r²SCAN gives dhcp Al [P63/mmc] a density of states N(E) averaged over approximately E_F ± 0.2 eV of 0.361 states/eV per atom, a mean carrier speed at the Fermi energy of 13.53 10⁵ m/s, a Voigt–Reuss–Hill shear modulus of 39.05 GPa, a Hill-averaged Young's modulus of 102.6 GPa, a single-crystal elastic constant C11 of 154.0 GPa and a single-crystal elastic constant C12 of 66.73 GPa. As measured, Al (Fm-3m) has a shear modulus of 25 GPa and a Young's modulus of 69 GPa (wire).

GGA-PBE gives HfS3SeSn [P3m1] (under uniaxial strain of -1.2% in the [1-100] direction) a theoretical minimum direct band gap of 1.407 eV.